Simulation summary

| formula | symmetry | functional | result | experimental value |
|---|---|---|---|---|
| CuBa2Se3 | P4/nmm | DFT-HSE06 | crystallographic density Dx 5.40 g/cm3 | - |
| Fe2Ta3Si | Cmcm | DFT-r2SCAN | crystallographic density Dx 12.93 g/cm3; signed distance to the hull of all other phases (positive above) 91 meV atom⁻¹; cohesive energy Ec 6.58 eV atom⁻¹; density of states at the Fermi energy 0.51 per eV per atom | - |
| Nb5Ge4 | Pnma | DFT-r2SCAN | crystallographic density Dx 8.32 g/cm3; signed distance to the hull of all other phases (positive above) 49 meV atom⁻¹; cohesive energy Ec 5.75 eV atom⁻¹; density of states at the Fermi energy 0.57 per eV per atom | - |
| Nb5N4 | Cm | DFT-r2SCAN | crystallographic density Dx 7.83 g/cm3; signed distance to the hull of all other phases (positive above) 87 meV atom⁻¹; cohesive energy Ec 6.86 eV atom⁻¹; density of states at the Fermi energy 0.27 per eV per atom | - |
| In4Pb3O12 | R3 | DFT-r2SCAN | crystallographic density Dx 8.58 g/cm3; signed distance to the hull of all other phases (positive above) 19 meV atom⁻¹; cohesive energy Ec 4.16 eV atom⁻¹ | - |
| Cu2Be | Fm-3m | DFT-r2SCAN | crystallographic density Dx 7.22 g/cm3; signed distance to the hull of all other phases (positive above) 79 meV atom⁻¹; cohesive energy Ec 3.86 eV atom⁻¹; density of states at the Fermi energy 0.23 per eV per atom | - |
| PdNi3P2 | P-62m | DFT-r2SCAN | crystallographic density Dx 8.17 g/cm3; signed distance to the hull of all other phases (positive above) 36 meV atom⁻¹; cohesive energy Ec 4.62 eV atom⁻¹; density of states at the Fermi energy 0.62 per eV per atom | - |
| Hf3S5 | C2/m | r2SCAN+rVV10 | crystallographic density Dx 7.06 g/cm3; signed distance to the hull of all other phases (positive above) 6 meV atom⁻¹; cohesive energy Ec 6.22 eV atom⁻¹; density of states at the Fermi energy 0.29 per eV per atom | - |
| Ta3CoB4 | C2/m | DFT-r2SCAN | crystallographic density Dx 12.95 g/cm3; signed distance to the hull of all other phases (positive above) 18 meV atom⁻¹; cohesive energy Ec 7.41 eV atom⁻¹; density of states at the Fermi energy 0.31 per eV per atom | - |
| Sr-122 | I4/mmm | DFT-r2SCAN | crystallographic density Dx 5.80 g/cm3; cohesive energy Ec 4.02 eV atom⁻¹; density of states at the Fermi energy 0.083 per eV per atom | density = 6.098 g/cm³ (ThCr2Si2 type, single crystal, 250 K, single-crystal x-ray diffraction) |
| PdMn3 | P6_3/mmc | DFT-r2SCAN | crystallographic density Dx 7.67 g/cm3; signed distance to the hull of all other phases (positive above) 19 meV atom⁻¹; cohesive energy Ec 3.70 eV atom⁻¹; density of states at the Fermi energy 0.52 per eV per atom | - |
| MgBaSe2 | Pnma | r2SCAN+rVV10 | crystallographic density Dx 4.73 g/cm3; signed distance to the hull of all other phases (positive above) 24 meV atom⁻¹; cohesive energy Ec 4.28 eV atom⁻¹ | - |
| copper orthoborate | C2/m | r2SCAN+U | crystallographic density Dx 3.98 g/cm3; signed distance to the hull of all other phases (positive above) 98 meV atom⁻¹ | - |
| Ca2GaC2N5 | Cm | DFT-r2SCAN | crystallographic density Dx 3.01 g/cm3; signed distance to the hull of all other phases (positive above) 56 meV atom⁻¹; cohesive energy Ec 5.51 eV atom⁻¹ | - |
| xenotime yttrium phosphate | - | r2SCAN+rVV10 | crystallographic density Dx 4.29 g/cm3; signed distance to the hull of all other phases (positive above) -211 meV atom⁻¹; cohesive energy Ec 6.57 eV atom⁻¹ | density = 4.25 g/cm³ (xenotime) |
| RuNbSb half-Heusler | - | DFT-r2SCAN | crystallographic density Dx 8.97 g/cm3; signed distance to the hull of all other phases (positive above) -215 meV atom⁻¹; cohesive energy Ec 5.62 eV atom⁻¹ | - |
| K2LiIrH6 | Fm-3m | DFT-r2SCAN | crystallographic density Dx 3.93 g/cm3; signed distance to the hull of all other phases (positive above) 78 meV atom⁻¹; cohesive energy Ec 2.89 eV atom⁻¹ | - |
| UAgO4 | Cmmm | DFT-r2SCAN | crystallographic density Dx 8.16 g/cm3; signed distance to the hull of all other phases (positive above) 36 meV atom⁻¹; cohesive energy Ec 5.46 eV atom⁻¹ | - |
| IrSr2O5 | Pna2_1 | DFT-r2SCAN | crystallographic density Dx 6.83 g/cm3; signed distance to the hull of all other phases (positive above) 1 meV atom⁻¹; cohesive energy Ec 5.18 eV atom⁻¹ | - |
| BiAlV3 | R3m | r2SCAN+rVV10 | crystallographic density Dx 6.98 g/cm3; signed distance to the hull of all other phases (positive above) 50 meV atom⁻¹; cohesive energy Ec 4.38 eV atom⁻¹; density of states at the Fermi energy 0.17 per eV per atom | - |
| 1T-ZrS2 | P-3m1 | DFT-r2SCAN | crystallographic density Dx 3.59 g/cm3; signed distance to the hull of all other phases (positive above) -62 meV atom⁻¹; cohesive energy Ec 5.64 eV atom⁻¹ | density = 3.82 g/cm³ (hexagonal, theoretical density), cohesive energy = 5.98 eV per atom (heats of formation) |
| Rh2Ga3FeCu4O11 | P3m1 | r2SCAN+U | crystallographic density Dx 6.33 g/cm3; signed distance to the hull of all other phases (positive above) 37 meV atom⁻¹ | - |
| WSe5 | P2_1 | r2SCAN+rVV10 | crystallographic density Dx 6.45 g/cm3; signed distance to the hull of all other phases (positive above) 32 meV atom⁻¹; cohesive energy Ec 3.93 eV atom⁻¹ | - |
| SiCl4 | Pbcn | DFT-r2SCAN | crystallographic density Dx 1.82 g/cm3; signed distance to the hull of all other phases (positive above) -355 meV atom⁻¹; cohesive energy Ec 3.41 eV atom⁻¹ | SiCl4 (phase not stated): density = 1.9 g/cm³ (solid) |